DFT results

palladium bismuth arsenide (PdBiAs) (P213, No. 198) | HSE06 | computed electronic band gap: 0.00 eV
HgZn4S3Te2 (R3m) | PBEsol (remark: doubtful: the gap is so narrow that the bands may be crossed or inverted) | computed electronic band gap: 0.02 eV
intermetallic MgRhIn2 (Cmcm, No. 63) | PBEsol | computed electronic band gap: 0.00 eV
Sr2Ti2As2OF2 (I4/mmm, No. 139) | HSE06 | computed electronic band gap: 0.00 eV